crystal  symmetry  functional  bulk modulus [GPa]
Hf2Al4C5  R-3m  r2SCAN  198